## aqueous cleavage of the Sb-O bond of Sb(OH)2-OSb(OH)2 (a cluster model of the native oxide of a III-V compound of Sb) by HF, 3 further explicit waters, etchant at 1 mol/L, associative path
LC-ωPBE-D3(BJ)/SMD//B3LYP-D4 results
remark: this method missed its lab check; the change with temperature is unreliable
log10 of the reaction rate per bond in 1/s from the Eyring equation at 80 °C with 1 M etchant: 6.2

## m-O2Zr, zirconium self-interstitial, charge +1, spin 1/2, about C1 symmetry, nucleus: Zr with 7 O at 2.13 to 2.29 Å and 1 Zr at 2.76 Å, 2.76 Å from the atom with the most spin
DD-PBE0 on HSE06 geometries results
remark: hardly checked against measurements for such a metal; much of the isotropic part may be the PAW potential's error; the isotropic part is numerically unsure by about 3 MHz; the orbital term is left out, and may be large; the isotropic part lacks core polarization
⁹¹Zr Fermi contact term A_iso: -7.09 MHz